Simulation summary

| compound | system | functional | remark | energy of the transition state relative to the neutral site alone and NH3 in the gas [eV] |
|---|---|---|---|---|
| V_O near the interfaces of SiO$_{2}$ on the two polar faces of 4H-SiC | 3.5 Å into the amorphous SiO2 from interface 1, the Si face, (0001), of 4H-SiC against SiO2, total charge 0, reaction: Si-Si + NH3 → Si-NH2 + H-Si | r²SCAN+rVV10 | one path at one site in one model; the bonds that change differ from those named; more than one step, with one saddle converged; not checked against measurements | 2.86 |